| Crystal | Space group | Case | Functional | Remark | Nuclear quadrupole coupling constant (NQCC) of gallium-69 [MHz] | net spin within the atom's Voronoi cell [electrons] |
|---|---|---|---|---|---|---|
| wurtzite GaN | P63mc | Mn on Ga's site next to a vacancy of Ga, charge -3, spin 2, about Cs symmetry, nucleus: Ga with 4 N at 1.92 to 1.96 Å, 3.19 Å from the atom with the most spin, mean of 2 alike | r2SCAN on HSE06 geometries | may be spin-contaminated | -7.29 | 0.011 |